{"compound": "LaAu4InAl2", "space_group": "R-3m", "method": "DFT-r2SCAN", "mean Bader charge on lanthanum atoms [e]": 1.71, "mean Bader charge on gold atoms [e]": -1.46, "mean Bader charge on indium atoms [e]": 0.68, "mean Bader charge on aluminum atoms [e]": 1.73}
{"compound": "orthorhombic Mg1 O4 Rh2", "space_group": "#62", "method": "DFT-r2SCAN", "mean Bader charge on magnesium atoms [e]": 1.77, "mean Bader charge on rhodium atoms [e]": 1.32, "mean Bader charge on oxygen atoms [e]": -1.10}
{"compound": "tetragonal Sb1 Ta2 Ti1", "space_group": "#131", "method": "DFT-r2SCAN", "mean Bader charge on titanium atoms [e]": 0.89, "mean Bader charge on tantalum atoms [e]": 0.19, "mean Bader charge on antimony atoms [e]": -1.26}
{"compound": "rhombohedral As2 Hf1 Sr1", "space_group": "#166", "method": "DFT-r2SCAN", "mean Bader charge on strontium atoms [e]": 1.39, "mean Bader charge on hafnium atoms [e]": 1.90, "mean Bader charge on arsenic atoms [e]": -1.64}
{"compound": "cubic Ba1 Mg4 Mn6 O15", "space_group": "#229", "method": "r²SCAN+U", "mean Bader charge on barium atoms [e]": 1.69, "mean Bader charge on magnesium atoms [e]": 1.75, "mean Bader charge on manganese atoms [e]": 1.85, "mean Bader charge on oxygen atoms [e]": -1.32}
{"compound": "monoclinic Co1 F6 Fr2 Li1", "space_group": "#12", "method": "r²SCAN+U", "mean Bader charge on francium atoms [e]": 0.94, "mean Bader charge on lithium atoms [e]": 0.92, "mean Bader charge on cobalt atoms [e]": 1.97, "mean Bader charge on fluorine atoms [e]": -0.80}
{"compound": "tetragonal Co2 Ni1 Ti5 Zr2", "space_group": "#127", "method": "DFT-r2SCAN", "mean Bader charge on zirconium atoms [e]": 0.61, "mean Bader charge on titanium atoms [e]": 0.95, "mean Bader charge on cobalt atoms [e]": -2.06, "mean Bader charge on nickel atoms [e]": -1.83}
{"compound": "orthorhombic Cr8 Nb3 Si8", "space_group": "#62", "method": "DFT-r2SCAN", "mean Bader charge on niobium atoms [e]": 0.94, "mean Bader charge on chromium atoms [e]": 0.51, "mean Bader charge on silicon atoms [e]": -0.86}